crystal, system, functional, remark, result
NH3(ad) → NH2(ad) + H(ad) on Mo(110) with toluene precoverage 1.1 nm⁻², A = 1.75 nm², RPBE//rev-vdW-DF2, -, activation barrier from the adsorbed reactant 0.81 eV; reverse activation barrier from the separately adsorbed products 1.59 eV
reaction Al(CH3CH(CH2)CH3)I* → AlI* + CH3CH(CH2)CH3* on Al/Cu-terminated η2-CuAl(001) (axes b < c < a), -, RPBE//rev-vdW-DF2, -, activation barrier from the adsorbed reactant 0.73 eV
dissociation of adsorbed CH2C(C)OH into adsorbed CHC(C)OH and H on Ir(100), -, r2SCAN+rVV10//rev-vdW-DF2, the same calculation in rev-vdW-DF2 missed its lab check, activation barrier from the adsorbed reactant 0.49 eV
Si2H6* → 2 SiH3* on Si-terminated tetragonal MoSi2(112) with 6.5 Br/nm² preadsorbed, A = 1.24 nm², rev-vdW-DF2, this method missed its lab check on clean surfaces' barriers; the surface itself rearranges; the layer has a lower arrangement that the search missed; DFT didn't follow the whole path, activation barrier from the adsorbed reactant 1.72 eV
CCHC* → CHC* + C* on O-precovered Rh(211) (19.7 O/nm²), A = 1.07 nm², rev-vdW-DF2, "this method missed its lab check on clean surfaces' barriers; the surface itself rearranges; the layer rearranges into a higher form than its reference, and a lower one may exist; may include a further rebuilding of the surface", activation barrier from the adsorbed reactant 2.15 eV
reaction SiHCl3* → SiCl3* + H* on Si-terminated C54-TiSi2(111) precovered with 3.9 (Cp) per nm², A = 1.82 nm², optB88-vdW//rev-vdW-DF2, the same calculation in rev-vdW-DF2 missed its lab check on clean surfaces' barriers; the layer has a lower arrangement that the search missed; DFT didn't follow the whole path; the saddle is mainly another motion than the bond's breaking, activation barrier from the adsorbed reactant 1.69 eV; energy of the transition state relative to the gas-phase reactant 1.15 eV
HCOOH(a) → CHOH(a) + O(a) on Ru(0001) precovered with 2.9 trimethylenemethane/nm², "1.02 nm² cell, tmm: trimethylenemethane", r2SCAN+rVV10//rev-vdW-DF2, "the same calculation in rev-vdW-DF2 missed its lab check on clean surfaces' barriers; the barrier may be too high, as the path starts above the reactants' lowest state", "activation barrier from the adsorbed reactant 1.28 eV; energy of the transition state relative to the gas-phase reactant 0.42 eV; energy of the transition state less that on the clean surface, both relative to the gas 0.88 eV"
reaction SiHCl3* → SiHCl2* + Cl* on Si-terminated CoSi2(111) precovered with 3.6 CO per nm², A = 1.12 nm², rev-vdW-DF2, this method missed its lab check on clean surfaces' barriers, "activation barrier from the adsorbed reactant 1.27 eV; reverse activation barrier from the separately adsorbed products 1.67 eV; energy of the transition state relative to the gas-phase reactant 0.80 eV; energy of the transition state less that on the clean surface, both relative to the gas 0.17 eV"
bond-breaking step that turns adsorbed PH2 into adsorbed PH plus hydrogen adatom on Al/Ru-terminated RuAl(110), -, RPBE//rev-vdW-DF2, the saddle is mainly another motion than the bond's breaking, activation barrier from the adsorbed reactant 0.46 eV
"surface reaction Ni(CH3)Cl_ads → NiCl_ads + CH3_ads on NiAl(100), Al termination", -, r2SCAN+rVV10//rev-vdW-DF2, the same calculation in rev-vdW-DF2 missed its lab check; the saddle has no imaginary mode on a rigid slab, activation barrier from the adsorbed reactant 0.54 eV
surface reaction CCCHC(CF)O* → CCCHC(C)O* + F* over θ-CuAl2(101) (Al/Cu termination), -, rev-vdW-DF2, this method missed its lab check; the surface itself rearranges, activation barrier from the adsorbed reactant 0.69 eV
SiHCl3* → SiHCl2* + Cl* on Ni/Si-terminated NiSi(111) with 1.9 Cp/nm² preadsorbed, A = 1.54 nm², RPBE//rev-vdW-DF2, "the surface itself rearranges; the layer rearranges into a higher form than its reference, and a lower one may exist; a lower path, on which other bonds change too, may exist; the saddle is mainly another motion than the bond's breaking; the reactant is unbound in this method, so this means little", activation barrier from the adsorbed reactant 1.56 eV